Calculated properties

formula	case	method	remark	surface stress component parallel to the 5.04 Å lattice vector (positive = tensile) [N/m]	surface stress f⊥ (perpendicular to the 5.04 Å cell edge, positive for tension) [N/m]	shear surface stress along the 5.04 Å cell edge (absolute value) [N/m]
unsupported 6-cation-layer (010) slab cleaved from ferroelectric o-HfO2 (Pca21)	polar axis ∥ c, adsorbate-free	r²SCAN+rVV10	not checked against measurements	-2.23	1.14	0.01